Calculated properties

* gallium aluminum phosphide Ga$_{2}$Al$_{3}$P$_{5}$ (I$\bar{4}$m2, #119), $\mathrm{S_{P}}$ (site 1 of 3), 1/25 substitution: r2SCAN+rVV10 (remark: doubtful) substitution energy 0.20 eV